Calculated properties

optB88-vdW//rev-vdW-DF2 predicts that the dissociation of adsorbed WO(C<sub>6</sub>H<sub>6</sub>) into adsorbed W(C<sub>6</sub>H<sub>6</sub>) and O on W(110) (remark: this method puts whole depositions too far uphill; an adsorbate's ring lies on the surface, and has nearly left its metal) has a reaction energy (each species adsorbed separately) of 0.08 eV.
ωB97M-V/SMD//B3LYP-D4 predicts that H<sub>3</sub>O⁺-assisted cleavage of the Mo–N bond in MoO<sub>2</sub>(OH)-NHMoO<sub>2</sub>OH (a model cluster for the oxidized molybdenum nitride surface) by HF in water (1 M pre-complexed etchant, +3 explicit H2O, new metal-ligand bond forms first) (remark: this method missed its lab check; includes the metal's uptake of water; the metal may hold too few waters; forms with a further bridge, which can be much lower, were left out) has an electronic energy of the reactant complex relative to the separated reactants of -102.1 kJ/mol, an electronic energy of the first transition state relative to the separated reactants (Mo-F forms and H transfer) of -68.3 kJ/mol, an electronic energy of the intermediate relative to the separated reactants (with the bond whole and a new group other than water on the metal) of -144.2 kJ/mol, an electronic energy of the second transition state relative to the separated reactants (Mo-N breaks) of -104.6 kJ/mol and an electronic energy of the product complex relative to the separated reactants of -199.3 kJ/mol.
r2SCAN gives GB diffusion of Cl in fcc Rh, Σ9 (221)[1-10] symmetric tilt boundary (remark: this method missed its lab check) a segregation energy from its most stable site in bulk Rh (negative if bound) of -1.22 eV.
RPBE//rev-vdW-DF2 gives splitting of chemisorbed CH<sub>3</sub>CH<sub>2</sub>CH<sub>3</sub> into adsorbed CH<sub>3</sub>CH<sub>2</sub>CH<sub>2</sub> and a hydrogen adatom on Al-terminated NiAl(100) an energy of the transition state relative to the gas-phase reactant of 1.27 eV.
RPBE//r2SCAN+rVV10 predicts that the etch step (*O)2(*SiCl)SiCl + Cl(g) → (*O)(*SiCl)SiCl2 + *O• (Cl• breaking the Si-O back bond, from the Si side; O inserted in two of its back bonds) on mono-Cl-terminated Si(100)-(2×1) (one Cl bonded to each dimer atom) (surface area of 1.18 nm² per cell) (remark: r2SCAN+rVV10 missed its lab check on barriers; a lower path may exist; any barrier to the etchant's arrival is left out; its electronic state is in doubt; other bonds change too; semilocal DFT tends to lower or remove radicals' barriers; the saddle covers only a later part of the step; the saddle covers only part of the step) has a reverse barrier of 1.11 eV.
r2SCAN + transition-state theory gives interstitial H in a non-crystalline In-Sn-Zn mixed oxide (In:Sn:Zn = 4:1:1 by moles of metal) (realization no. 6 of the 150-atom cell) (remark: a learned potential made the glass; the activation energy is too high, to judge by measurements on In-Ga-Zn oxides) a log10 of the defect's diffusivity in cm²/s (charge +1, at 100 °C) of -19.9, a log10 of the defect's diffusivity in cm²/s (charge +1, at 200 °C) of -15.9, a log10 of the defect's diffusivity in cm²/s (charge +1, at 300 °C) of -13.3 and a log10 of the defect's diffusivity in cm²/s (charge +1, at 400 °C) of -11.5.
r2SCAN+rVV10 gives the reaction Cr* + 3 F* + 2 Hacac(g) → Cr vacancy + CrF(acac)2(g) + 2 HF(g) at a top Cr atom (originally bonded to 5 F) on fivefold site of CrF<sub>3</sub>(01-12) (surface area of 1.27 nm² per cell) (remark: this method missed its lab check on which materials etch; includes a rearrangement of the surface) an overall reaction energy per atom removed of 4.59 eV.
PBE0-D3(BJ)//ωB97X-D3(BJ) gives the gas-phase ligand exchange WO2Cl2 + AlH(CH3)2 → WH(O)2Cl + Al(CH3)2Cl (remark: not checked against measurements) a reaction enthalpy at 298 K of -42.0 kJ/mol.
r2SCAN with a full core hole gives a hydroxyl's O at interstitial H (charge +1) in amorphous oxide with a metal composition of In:Ga:Zn = 1:3:2 (remark: such values missed their lab check; a learned potential made the glass; some sites include a lasting rearrangement of the glass) a shift of the centroid of the O K-edge absorption (relative to the same atom without the defect, mean over the 3 sites where it's bonded to 1 In and 1 Zn) of 0.63 eV and a shift of the centroid of the O K-edge absorption (relative to the same atom without the defect, mean over the 5 sites where it's bonded to 1 In and 2 Zn) of 0.87 eV.
G0W0@ωB97X-D3(BJ)//ωB97X-D3(BJ) predicts that gaseous CHCl2Br (name: bromodichloromethane) has a binding energy of occupied level 1 (counted from the highest, with levels of like energy grouped) of 11.1 eV, a binding energy of occupied level 2 (counted from the highest, with levels of like energy grouped) of 11.9 eV, a binding energy of occupied level 3 (counted from the highest, with levels of like energy grouped) of 12.6 eV, a binding energy of occupied level 4 (counted from the highest, with levels of like energy grouped) of 15.6 eV, a binding energy of occupied level 5 (counted from the highest, with levels of like energy grouped) of 16.0 eV and a binding energy of occupied level 6 (counted from the highest, with levels of like energy grouped) of 17.0 eV.
RPBE//rev-vdW-DF2 predicts that SiHCl<sub>2</sub> adsorbed on Si-terminated RhSi(011) (MnP type, axes b < a < c) carrying 12.6 preadsorbed Si per nm² (in-plane cell area 1.58 nm²) (remark: the same calculation in rev-vdW-DF2 missed its lab check on clean surfaces; an adsorbed state may be short-lived; the search may have missed a lower arrangement of the layer) has a change in adsorption energy from the clean surface (positive if weaker) of 0.38 eV.
r2SCAN gives a complex of antisite carbon on the silicon sublattice and a silicon vacancy defect in 4H-carborundum (4H polytype, charge -2, Cs symmetry, local vibrational mode: the 3rd highest of 4 found about its light atoms, mainly a stretch of C-C, in a phonon gap) (remark: its lab check passed, but had no case like this; the ground state's spin is unsure; further local modes may be missing) an isotope shift of the harmonic wavenumber (¹³C in place of ¹²C at the defect's C) of -3.4 cm-1 and an isotope shift of the harmonic wavenumber (¹³C in place of ¹²C at a C 1.69 Å from the defect's C) of -12.8 cm-1.
HSE06 predicts that a complex of substitutional aluminum and substitutional magnesium in cubic C (carbon) (space group Fd-3m) (lowest-energy configuration for each charge state) has a transition level above valence band (+1/0) of 0.83 eV, a pressure coefficient of the transition level's height above the valence band (+1/0) of -3 meV/GPa and a pressure coefficient of the transition level's depth below the conduction band (+1/0) of 8 meV/GPa.
DD-RSH-CAM predicts that a nitrogen interstitial defect in bixbyite lanthanum sesquioxide has a distance from the N atom to its nearest neighbour, O (charge +3) of 1.23 Å, a distance from the N atom to its nearest neighbour, O (charge +2) of 1.32 Å, a distance from the N atom to its nearest neighbour, O (charge 0) of 1.33 Å, a distance from the N atom to its nearest neighbour, O (charge -1) of 1.45 Å and a distance from the N atom to its nearest neighbour, La (charge -3) of 2.30 Å.
r2SCAN predicts that the complex of off-centre F_Mo with one N interstitial in cubic Mo (molybdenum) (space group Im-3m) (pair at 2.76 Å in a cell of 108 lattice sites, bridged by 2 host atoms, 5 Mo in the first shell of F, 4 in that of N) (remark: not checked against measurements; may include binding to the vacancy beside F; the interaction reaches far, so further shells and periodic images may matter) has a binding energy (positive if they attract) of 0.328 eV.
r2SCAN with HSE06 band edges gives fluorine on the arsenic site in cubic Al<sub>3</sub>InAs<sub>4</sub> (space group P-43m) (ordered alloy, at the chemical-potential limit that minimizes the defect formation energy, μ_F = -5.01 eV and μ_As = -0.78 eV referenced to the elements) (remark: not checked against measurements) a formation energy with Fermi level at valence band top (charge +2) of 1.43 eV, a formation energy with Fermi level at valence band top (charge +1) of 2.22 eV, a formation energy with Fermi level at valence band top (charge 0) of 2.64 eV, a formation energy with Fermi level at valence band top (charge -1) of 4.63 eV, a formation energy with Fermi level at valence band top (charge -2) of 6.63 eV and a formation energy with Fermi level in mid gap of 2.64 eV.